First-principles data

Calculations on tetragonal Ru4CoAl5 intermetallic (P4/mmm, tetragonal) with r²SCAN yield a phonon-limited resistivity at 300 K of 9.3 μΩ cm.
With r²SCAN, we obtain for monoclinic hafnium molybdate (C2/c, monoclinic) (uniaxial [100] strain of -1.5%) a volume of 12.9 Å³/atom.